Q: What does PBEsol give for CdLuAlSe3Te [P1]?
A: The frequency of the lowest Γ-point optical mode (negative values denote imaginary frequencies) is 41.52 1/cm, the average electronic part of the relative permittivity is 6.733 and the static refractive index n(0) averaged over directions is 2.595.